AuCdMg₂ (space group No. 225), (110) surface, 7.1 Å thick by MACE-MPA-0 (machine-learned potential) → specific surface energy 0.57 J/m²
CaO₆SrTi₂ (space group No. 225) by rigid-ion Morse (force field) → Hill shear modulus 100.5 GPa, Hill-averaged Young's modulus 252.7 GPa, Poisson's ratio (Hill) 0.257, polycrystalline longitudinal elastic wave velocity v_l 8.245 km/s, polycrystalline transverse sound velocity 4.718 km/s, Debye temperature from elastic constants 686.5 K
Li₇Sn₂ (space group No. 65), (110) surface, 11.9 Å thick by GGA-PBE → calculated VBM–CBM gap 0.00 eV
GeSi₂Sn (space group No. 156), neutral Sn_Si defect (next to 3 Ge and 1 Si), 32-atom supercell, referenced to the pure elements by LDA → formation energy 0.09 eV